Computed values

Compound & Symmetry & Theory & Result \\
\hline
Tl$_2$HgSbS$_4$ & C2, No. 5 & r2SCAN+rVV10 & V/N 25.2 Å3/atom \\
hexagonal YMn3B2 & P6/mmm & r2SCAN & V$_{zz}$(Y) 4.84 ×10²¹ V/m²; asymmetry parameter η of the Y EFG tensor 0.00; V$_{zz}$(Mn) -5.52 ×10²¹ V/m²; asymmetry parameter η of the Mn EFG tensor 0.26; magnitude of C$_Q$(Mn) 44.0 MHz; highest zero-field quadrupole resonance frequency of the Mn nuclei 13.0 MHz \\
Eu-Au-Al compound Eu$_2$Au$_6$Al$_3$ & R-3c, No. 167 & r2SCAN & Eu magnetic moment 6.81 μ_B \\
Y5CoGa2 & Pbam & r2SCAN & ΔE$_f$ -0.39 eV/atom \\